{"formula": "a Si vacancy with added 3 H near the interface of SiO2 on Si0.75Ge0.25(001) strained to Si", "case": "3.5 Å into the Si0.75Ge0.25 from interface 1", "xc": "r2SCAN", "remark": "one site in one model; the same calculation in HSE06 missed its lab check", "transition level above valence band of Si0.75Ge0.25 (0/-1) [eV]": 0.35}